DFT results

Calculations on an oxygen vacancy next to oxygen-site sulfur in α-quartz SiO₂ (net spin 1 μB at charge +1 and 0 μB at charge 0, in a metastable form at charge +1) with r2SCAN (remark: one charge is never the lowest (negative U); this method missed its lab check) yield a (+1/0) level relative to the valence band maximum of 0.88 eV and a (+1/0) level's depth below the conduction band minimum of 5.73 eV.
Calculations on P substitutional at the Se site of freestanding single-layer 2H-MoSe₂ with rev-vdW-DF2 (remark: such values missed their lab check) yield a (+1/0) level relative to the valence band maximum of -0.40 eV, a (+1/0) level's depth below the conduction band minimum of 1.90 eV, a charge-state transition energy E(+1/0) on the absolute vacuum scale of -5.94 eV, a (0/−1) level relative to the valence band maximum of 0.47 eV, a (0/−1) level's depth below the conduction band minimum of 1.02 eV and a charge-state transition energy E(0/-1) on the absolute vacuum scale of -5.06 eV.
Calculations on interstitial Li in BN (space group F-43m) with r²SCAN with HSE06 band edges + a hydrogenic model with r²SCAN's band mass (remark: a lower state may be missing; the host's gap may be too narrow) yield a (+1/0) level relative to the valence band maximum of 5.68 eV and a (+1/0) level's depth below the conduction band minimum of 0.11 eV.
Calculations on interstitial C next to interstitial O in 4H-SiC (space group P63mc) (in its lowest form at each charge) with r2SCAN (remark: not checked against measurements) yield a (+2/+1) level relative to the valence band maximum of 0.75 eV, a dε(+2/+1)/dP, referenced to the VBM of 3 meV/GPa and a rate of change with pressure of E_C − E_T for the (+2/+1) level of -1 meV/GPa.
Calculations on vacant S site in free-standing monolayer 2H-WS₂ with r²SCAN+rVV10 + spin-orbit coupling (remark: such values missed their lab check) yield a (0/−1) level relative to the valence band maximum of 1.58 eV, a (0/−1) level's depth below the conduction band minimum of 0.13 eV and a charge-state transition energy E(0/-1) on the absolute vacuum scale of -4.14 eV.
Calculations on S on Mo's site in free-standing monolayer 2H-MoS2 with HSE06 (remark: such values missed their lab check) yield a (+1/0) level relative to the valence band maximum of 0.28 eV, a (+1/0) level's depth below the conduction band minimum of 1.94 eV, a charge-state transition energy E(+1/0) on the absolute vacuum scale of -6.10 eV, a (0/−1) level relative to the valence band maximum of 1.55 eV, a (0/−1) level's depth below the conduction band minimum of 0.67 eV and a charge-state transition energy E(0/-1) on the absolute vacuum scale of -4.82 eV.
With r²SCAN+rVV10 with HSE06 band edges, we obtain for tellurium-site fluorine in rhombohedral Sb₂Te₃ (on the 3a site with 6 Sb neighbours at a mean 3.16 Å) (remark: an unsure finite-size correction; spin-orbit coupling matters here, and is left out; this method missed its lab check) a (+1/−1) level relative to the valence band maximum of 0.24 eV and a (+1/−1) level's depth below the conduction band minimum of 0.19 eV.
Calculations on the oxygen self-interstitial next to a hydrogen interstitial in bixbyite In₂O₃ (in its lowest form at each charge) with HSE06 (remark: not checked against measurements) yield a (+1/−1) level relative to the valence band maximum of 1.90 eV, a dε(+1/-1)/dP, referenced to the VBM of 1 meV/GPa and a rate of change with pressure of E_C − E_T for the (+1/-1) level of 36 meV/GPa.